r²SCAN gives a niobium dopant on a hafnium site (Nb_Hf) in barium hafnium sulfide (space group Cmmm, No. 65) (substitution level 1/6) a net spin moment of the cell of 1 μB and a largest spin moment on one atom of 0.549 μB.
PBEsol+SOC gives neutral manganese on the selenium site (Mn_Se) in MnNiSe2O8 (space group P-3m1, No. 164) (36 atoms per supercell) (remark: not the ground state; doubtful: the moment doesn't fit the electron count, so bands are partly filled on this k-mesh) a net spin moment of the cell of 20.86 μB, a largest spin moment on one atom of 4.457 μB and a largest orbital moment on one atom, in size of 0.188 μB.
r²SCAN predicts that Mn substituting for Si in 3C-SiC (space group F-43m) (1 in 16) has a net spin moment of the cell of 3 μB and a largest spin moment on one atom of 2.783 μB.
PBEsol+D3(BJ) gives a sulfur dopant on an iodine site (S_I) in CsH2I (space group Pmmn, No. 59) (substitution level 1/8) a net spin moment of the cell of 1 μB and a largest spin moment on one atom of 0.495 μB.
WC predicts that the neutral scandium vacancy (V_Sc) in ordered Sc0.25In0.25Ga0.5N (space group R-3m, No. 166) (32 atoms per supercell) (remark: doubtful: the moment doesn't fit the electron count, so bands are partly filled on this k-mesh) has a net spin moment of the cell of 2.218 μB and a largest spin moment on one atom of 0.181 μB.
SCAN+rVV10 gives a sulfur dopant on an oxygen site (S_O) (site 2 of 5) in yttrium vanadium oxide Y2VO5 (space group C2/c, No. 15) (substitution level 1/20) a net spin moment of the cell of 4 μB and a largest spin moment on one atom of 0.914 μB.
r²SCAN gives the neutral gallium vacancy (V_Ga) in ordered Ga0.4Al0.6N (space group I-4m2, No. 119) (50 atoms per supercell) a net spin moment of the cell of 3 μB and a largest spin moment on one atom of 0.579 μB.
LDA predicts that neutral lead on the sulfur site (Pb_S) in MgPb2SSe2 (space group P3m1, No. 156) (24 atoms per supercell) (remark: doubtful: the cell isn't fully relaxed) has a net spin moment of the cell of 0.000 μB and a largest spin moment on one atom of 0.000 μB.
WC gives the neutral chlorine vacancy (V_Cl) in a sheet of CoFCl (36 atoms per supercell) a net spin moment of the cell of 35 μB and a largest spin moment on one atom of 2.470 μB.
GGA-PBEsol gives a hafnium dopant on a cadmium site (Hf_Cd) in stannite copper cadmium germanium selenide (space group I-42m, No. 121) (substitution level 1/4) (remark: doubtful: the moment doesn't fit the electron count, so bands are partly filled on this k-mesh) a net spin moment of the cell of 0.501 μB and a largest spin moment on one atom of 0.088 μB.
GGA-PBEsol gives a neutral Ge vacancy (site 2 of 2) in GeSi5 (space group R3) (48-atom cell) (remark: doubtful) a net spin moment of the cell of 0.210 μB and a largest spin moment on one atom of 0.017 μB.
PBEsol+U gives neutral lithium at an interstitial site (Li_i) in thallium chromium iron fluoride Tl2CrFeF6 (space group I4/mmm, No. 139) (30 atoms per supercell) (remark: doubtful: the moment doesn't fit the electron count, so bands are partly filled on this k-mesh) a net spin moment of the cell of 24.09 μB and a largest spin moment on one atom of 3.800 μB.